Computed values

crystal; symmetry; system; method; remark; result
(101)-oriented alpha-cristobalite SiO2 with 4.9 Q3 Si-OH surface sites per nm²; -; gain peak (mostly the antisymmetric deformation of CH3 bonded to C) in the infrared difference spectrum (after less before, reacting groups only, field normal to the surface, 20 cm-1 line width) of the step O-H* + Si(nPr)(OMe)3 → O-Si(nPr)(OMe)2* + MeOH, simulation cell of 1.6 nm²; r²SCAN+rVV10; "such values missed their lab check in r2SCAN+rVV10; the product may have lower forms"; harmonic wavenumber 1489 cm⁻¹
silicon; -; Pt substitutional neighboring a H interstitial, charge 0, Cs symmetry, local vibrational mode: the 3rd highest of 3, a bend or wag of H across its bond to Pt; r2SCAN meta-GGA; -; "harmonic wavenumber 571 cm⁻¹; harmonic vibrational frequency (64-site supercell, single k-point) 563 cm⁻¹; ω_harm (one nearby Si as ³⁰Si instead of ²⁸Si) 571 cm⁻¹"
bare monoclinic HfO2(-111); -; "band of the C-H stretch of CH3 bonded to N (the 3rd highest in wavenumber of 3 such; one mode per cell) at the reacting site after the step SiMe3(NMe2) → SiMe3* + NMe2*, 1.3 nm² cell"; rev-vdW-DF2; "such values missed their lab check in r2SCAN+rVV10; the product may have lower forms"; harmonic wavenumber 2717 cm⁻¹
β-Si3N4; P63/m; C on Si's site next to P on Si's site, charge -1, C1 symmetry, local vibrational mode: the 3rd highest of 5, in a phonon gap; HSE06 at r²SCAN's lattice; its lab check passed, but had no case like this; harmonic wavenumber 825 cm⁻¹